{"compound": "non-crystalline InGaZnO4 formed by cooling at 270 kelvin per picosecond", "system": "In atom (neighbours O at 2.00, 2.10, 2.12, 2.18 and 2.22 Å; nearest metal Ga at 3.06 Å; 2.76 Å from the defect) at interstitial H (charge +1; as a hydroxyl; nearest metals Zn at 2.5 Å, In at 2.8 Å, In at 2.8 Å, Ga at 3.0 Å and In at 3.1 Å)", "method": "LAK ΔSCF on r2SCAN geometries", "remark": "not checked against measurements; a learned potential made the glass; without the cell's charged background, about 0.2 eV higher per unit of positive charge", "core-level In 3d binding-energy shift (relative to its element's mean in the defect-free film) [eV]": 0.26}